Calculated properties

At the GGA-PBEsol level, substitutional Li on the In site (Li_In) in thortveitite-type indium germanate (space group C2/m, monoclinic) (1/6 substitution) shows a net spin magnetic moment per cell of 2 μ_B and a highest spin moment of any atom of 0.324 μ_B.
At the r²SCAN level, InAl5Sb6 (space group Pm, monoclinic) shows an average distance between Sb and its 4 nearest neighbours of 2.704 Å.
According to HSEsol, substitutional Pt on the Ag site (Pt_Ag) (11-fold site) in Au2Ag7 (space group P-62m, hexagonal) (1/21 substitution) has a mean density of states in a window of roughly ±0.4 eV centred on EF of 0.245 states/eV per atom.
According to r²SCAN, Si2GeN4 (space group P21/m) has an a-axis length of 7.726 Å, a lattice constant b of 2.961 Å, a unit cell dimension c of 7.762 Å, a crystallographic density Dx of 3.980 g/cm3, a mean nearest-neighbour distance of 1.744 Å and a β angle of the conventional unit cell of 119.7 deg.
According to r²SCAN, a neutral Ag antisite on the Ti site (Ag_Ti) (next to 6 Ag and 8 Ti) in Ti3Ag4 (space group I4/mmm, tetragonal) (35-site supercell) (remark: doubtful) has a mean density of states in a window of roughly ±0.4 eV centred on EF of 0.632 states/eV per atom, a spin polarisation in the vicinity of the Fermi level of 6.23 %, a net spin magnetic moment per cell of 5.844 μ_B and a highest spin moment of any atom of 0.823 μ_B.
At the DFT-LDA level, a neutral missing In atom (v_In) in ordered In0.25Ga0.75As0.25Sb0.75 (space group Pmm2, orthorhombic) (32-site supercell) shows a calculated occupied-unoccupied gap of 0.000 eV.
According to r²SCAN+SOC, a neutral missing N atom (v_N) in Hf2AlN MAX phase (32 atoms per supercell, pure elements as reference) (remark: doubtful: it includes the strain energy of another functional's geometry) has a defect formation enthalpy ΔHf of 4.63 eV.
At the HSE level, Pd6MnNiS8 (space group P2/m) shows a magnetization M of 0.30 Bohr magnetons per atom.
According to GGA-PBEsol, Cs2As2P (space group Fmmm) has a formation energy from the elements of -0.43 eV per atom.
At the HSE level, a neutral Sb antisite on the Rh site (Sb_Rh) (site 2 of 3) in Sr2Rh4Sn3Sb (space group P-4m2, tetragonal) (30 atoms per supercell, pure elements as reference) (remark: doubtful: it includes the strain energy of another functional's geometry) shows a defect formation enthalpy ΔHf of 1.47 eV.
At the r²SCAN+D3(BJ) level, a neutral missing Te atom (v_Te) in Li3HTeO4 (space group P21/m, monoclinic) (36 atoms per supercell, pure elements as reference) shows a defect formation enthalpy ΔHf of 7.78 eV.
At the PET-OMat-S (machine-learned potential) level, a neutral missing As atom (v_As) (next to 1 Al and 3 Ga) in Ga2AlNAs2 (space group Cm, monoclinic) (36 atoms per supercell, pure elements as reference) shows a defect formation enthalpy ΔHf of 2.51 eV.